First-principles data

formula	symmetry	system	theory	work function φ [eV]
Hf2Fe3Si	P63/mmc	(0001) surface	r²SCAN+rVV10	3.77
Al4FeMn3	P4/mmm	(103) surface	r2SCAN meta-GGA	4.46
VHfGe	I4/mmm	(001) surface	GGA-PBEsol	3.23
CaSc4O6	C2/m	(131) surface	r2SCAN meta-GGA	2.71